crystal  symmetry  method  result
orthorhombic lanthanum iron oxide  -  r2SCAN+U  electron effective mass along the a axis 7.4 m_e; me* along b 13 m_e; electron m* (∥ c) 24 m_e
Na2CaUSe4  P2/m, monoclinic  r2SCAN+rVV10  electron effective mass along the a axis 1.9 m_e; me* along b 2.1 m_e
plutonium(IV) chloride  P2/c, monoclinic  r2SCAN+rVV10  effective mass of electrons along the ab-plane normal 10 m_e; electron effective mass along the a axis 33 m_e; me* along b 36 m_e
Li7IrO6  R3, rhombohedral  r²SCAN  in-plane (ab) electron effective mass 34 m_e; electron m* (∥ c) 26 m_e
Sr3Te2Se  Immm  r2SCAN+rVV10  me* along b 0.34 m_e; electron effective mass along the a axis 0.39 m_e; electron m* (∥ c) 0.41 m_e
C11H11IN4O  P-1, triclinic  r2SCAN+rVV10  me* at 18° from the ab-plane normal 5.4 m_e; CB effective mass me* at 18° from the a* direction 15 m_e; electron effective mass m* along a direction tilted 22° from the reciprocal axis b* 17 m_e
Na2SiTeO6  R3, rhombohedral  r²SCAN  in-plane (ab) electron effective mass 0.46 m_e; electron m* (∥ c) 1.0 m_e
Na2Fe2OSe2  I4/mmm, tetragonal  r²SCAN  in-plane (ab) electron effective mass 3.6 m_e; electron m* (∥ c) 11 m_e
CsAmCl6  R-3m, rhombohedral  r2SCAN+rVV10  in-plane (ab) electron effective mass 3.4 m_e; electron m* (∥ c) 1.6 m_e
Tl2VTe3O12  R-3m, rhombohedral  r²SCAN  in-plane (ab) electron effective mass 1.7 m_e; electron m* (∥ c) 1.2 m_e
K3Cu2PdF9  P4/mmm, tetragonal  r²SCAN  in-plane (ab) electron effective mass 2.2 m_e; electron m* (∥ c) 21 m_e
Li4SmTb3Se8  R-3m, rhombohedral  r²SCAN  in-plane (ab) electron effective mass 0.44 m_e; electron m* (∥ c) 0.56 m_e